Calculated properties

S substituting for F in LiF2H [R-3m] (1 in 16) was studied in GGA-PBE, where its energy of substitution equals 6.40 eV.